DFT results

r2SCAN+U run on 2H-CuFeO2 (space group P63/mmc), (10-10) surface, ending in CuO2 over 2 Fe finished: site-projected magnetic moment of the outermost Fe atoms = 3.84 μB
r2SCAN+U run on BaMnB₂O₅(001) surface (space group #14), outermost layer Mn, subsurface O finished: site-projected magnetic moment of the outermost Mn atoms = 3.81 μB
DFT (r2SCAN) run on GdZnTl(101̄0) surface (space group #194), outermost layer ZnTl, subsurface 2 Gd finished: site-projected magnetic moment of the outermost Gd atoms = 7.34 μB
DFT (r2SCAN) run on Gd₂Ru₂O₇(110) surface (space group #227), outermost layer a half-occupied layer of GdRu, subsurface 2 O finished: site-projected magnetic moment of the outermost Gd atoms = 6.79 μB, site-projected magnetic moment of the outermost Ru atoms = 1.55 μB
DFT (r2SCAN) run on Fe3S (space group I-4), (110) surface, ending in 2 Fe over S finished: site-projected magnetic moment of the outermost Fe atoms = 3.04 μB
DFT (r2SCAN) run on paramontroseite VO₂(001) surface, outermost layer O, subsurface O and V finished: site-projected magnetic moment of the outermost V atoms = 0.72 μB
DFT (r2SCAN) run on Fe2Si (space group P-3m1), (10-10) surface, ending in FeSi over 2 Fe finished: site-projected magnetic moment of the outermost Fe atoms = 2.86 μB
r2SCAN+U run on MgNiO₂(110) surface (space group #123), outermost layer MgNiO₂, subsurface MgNiO₂ finished: site-projected magnetic moment of the outermost Ni atoms = 1.64 μB
DFT (r2SCAN) run on CoPd₂Te₂(010) surface (space group #72), outermost layer Te, subsurface Pd finished: site-projected magnetic moment of the outermost Co atoms = 1.11 μB
DFT (r2SCAN) run on Co₅Ga₆(101) surface (space group #71), outermost layer a half-occupied layer of Co, subsurface 2 Ga finished: site-projected magnetic moment of the outermost Co atoms = 1.80 μB
r2SCAN+U run on Ca₃MnFe₂O₈(100) surface (space group #4), outermost layer a half-occupied layer of O, subsurface O finished: site-projected magnetic moment of the outermost Fe atoms = 3.67 μB, site-projected magnetic moment of the outermost Mn atoms = 2.42 μB
r2SCAN+U run on Ca₂CoIrO₆(010) surface (space group #14), outermost layer O, subsurface O, pattern: 1 of 2 that end so finished: site-projected magnetic moment of the outermost Ir atoms = 0.94 μB, site-projected magnetic moment of the outermost Co atoms = 2.42 μB
r2SCAN+U run on In₂VO₅(100) surface (space group #33), outermost layer O, subsurface In, O, O and InV finished: site-projected magnetic moment of the outermost V atoms = 0.76 μB
r2SCAN+U run on Ca₂AlMoO₆(101̄) surface (space group #14), outermost layer 2 O, subsurface O finished: site-projected magnetic moment of the outermost Mo atoms = 0.44 μB
DFT (r2SCAN) run on CrB-type YCo (space group Cmcm), (001) surface, ending in YCo over YCo finished: site-projected magnetic moment of the outermost Co atoms = 1.57 μB
DFT (r2SCAN) run on TiCrAs₂(011̄1) surface (space group #164), outermost layer Cr, subsurface 2 As finished: site-projected magnetic moment of the outermost Cr atoms = 3.46 μB
r2SCAN+U run on Sr₂TiMoO₆(100) surface (space group #12), outermost layer 2 O, subsurface Sr₂TiMoO₂ finished: site-projected magnetic moment of the outermost Mo atoms = 0.83 μB
DFT (r2SCAN) run on ZnRuO₄(001) surface (space group #13), outermost layer O, subsurface O finished: site-projected magnetic moment of the outermost Ru atoms = 0.44 μB
DFT (r2SCAN) run on orthorhombic SrIrO₃(100) surface, outermost layer a half-occupied layer of Ir₂O₂, subsurface Sr, 2 O, 2 O, Sr and Ir₂O₂ finished: site-projected magnetic moment of the outermost Ir atoms = 0.32 μB
DFT (r2SCAN) run on GdCu₂Sn₂(100) surface (space group #129), outermost layer GdCu₂Sn₂, subsurface GdCu₂Sn₂ finished: site-projected magnetic moment of the outermost Gd atoms = 7.18 μB
DFT (r2SCAN) run on HfFe2Si2 (space group Pbcm), (100) surface, ending in Si over Fe finished: site-projected magnetic moment of the outermost Fe atoms = 2.12 μB
r2SCAN+U run on AgVP₂O₇(100) surface (space group #14), outermost layer O, subsurface O and P finished: site-projected magnetic moment of the outermost V atoms = 1.55 μB
DFT (r2SCAN) run on Cr₂(CN₂)₃(101̄1) surface (space group #167), outermost layer N, subsurface CN finished: site-projected magnetic moment of the outermost Cr atoms = 2.37 μB
r2SCAN+U run on Ni₃Fe₄(PO₄)₆(011̄) surface (space group #2), outermost layer O (out of NiO₂), subsurface NiO (out of NiO₂) and PO₂ finished: site-projected magnetic moment of the outermost Ni atoms = 1.69 μB, site-projected magnetic moment of the outermost Fe atoms = 3.79 μB